Computed values

Ti3PtZn2 (space group P4mm)
functional: PET-OMat-S (machine-learned potential)
cell volume per atom: 15.9 Å³/atom

MgNbVO₂F₈ (space group Cm), uniaxial strain ε = +1.2% along [100]
functional: r2SCAN+D3(BJ)
cell volume per atom: 14.8 Å³/atom

Co₂AlSi₂ (space group P3̄m1)
functional: rMS-RPBEl
cell volume per atom: 12.2 Å³/atom

Cu₂Te₂S (space group C2/m), ε_biax = -1.5% in the (001) plane
functional: PBEsol
cell volume per atom: 21.7 Å³/atom